Calculations on CaLi2O2 (space group P-3m1) with r2SCAN yield a shear modulus μ of 75 GPa and an elastic modulus of 180 GPa.

With r2SCAN+rVV10, we obtain for NaKSb2Se4 (space group P1) a shear modulus μ of 7 GPa and an elastic modulus of 18 GPa.

Calculations on Ga3Ir3NbTa2Li3 (space group P3m1) with r2SCAN yield a shear modulus μ of 92 GPa and an elastic modulus of 238 GPa.

Calculations on SrSn2 (space group P-3m1) with r2SCAN yield a shear modulus μ of 22 GPa and an elastic modulus of 55 GPa.

Calculations on SnGeBr8 (space group F-43m) with r2SCAN+rVV10 yield a shear modulus μ of 4 GPa and an elastic modulus of 10 GPa.

With r2SCAN, we obtain for Ti3MgN4 (space group Cmmm) a shear modulus μ of 199 GPa and an elastic modulus of 477 GPa.

With r2SCAN, we obtain for ZrMg2Dy4GeO12 (space group P-1) a shear modulus μ of 89 GPa and an elastic modulus of 227 GPa.

With r2SCAN, we obtain for Mg4GeS5 (space group R-3m) a shear modulus μ of 53 GPa and an elastic modulus of 129 GPa.